{"formula": "cubic boron nitride", "case": "Fe_B, charge -1, spin 2, about D2d symmetry, nucleus: B with 4 N at 1.50 to 1.59 Å, 2.6 Å from the atom with the most spin, mean of 8 alike", "xc": "r2SCAN on HSE06 geometries", "CQ(¹¹B) [MHz]": -0.62, "spin-up minus spin-down electron count in the atom's Voronoi cell [electrons]": 0.011}